{"compound": "Fe₇B₃", "space_group": "P6₃mc", "method": "DFT (r2SCAN)", "average volume per atom [Å3/atom]": 9.6}
{"compound": "Ge₂Ta₂O₈(SO₄)", "space_group": "Cc", "method": "DFT (r2SCAN)", "average volume per atom [Å3/atom]": 15.5}
{"compound": "Sc₂NiPd", "space_group": "P4/mmm", "method": "DFT (r2SCAN)", "average volume per atom [Å3/atom]": 16.8}
{"compound": "Ca₃IrGa₃", "space_group": "C2/m", "method": "DFT (r2SCAN)", "average volume per atom [Å3/atom]": 23.3}
{"compound": "Sc₂Ir₃Si₅", "space_group": "Ibam", "method": "DFT (r2SCAN)", "average volume per atom [Å3/atom]": 15.7}
{"compound": "K₃RuBr₆", "space_group": "P2₁/c", "method": "r2SCAN+rVV10", "average volume per atom [Å3/atom]": 31.3}
{"compound": "La₈Co₄Au", "space_group": "C2/m", "method": "DFT (r2SCAN)", "average volume per atom [Å3/atom]": 29.2}
{"compound": "Tb₅NiPb₃", "space_group": "P6₃/mcm", "method": "DFT (r2SCAN)", "average volume per atom [Å3/atom]": 27.1}
{"compound": "InRhPuO₆", "space_group": "P3̄1c", "method": "r2SCAN+U", "average volume per atom [Å3/atom]": 12.4}
{"compound": "Y₆RuTe₅", "space_group": "C2/m", "method": "r2SCAN+rVV10", "average volume per atom [Å3/atom]": 29.1}
{"compound": "TcBe₂₂", "space_group": "Fd3̄m", "method": "DFT (r2SCAN)", "average volume per atom [Å3/atom]": 8.2}
{"compound": "HfV₂O₆", "space_group": "Cm", "method": "r2SCAN+U", "average volume per atom [Å3/atom]": 11.2}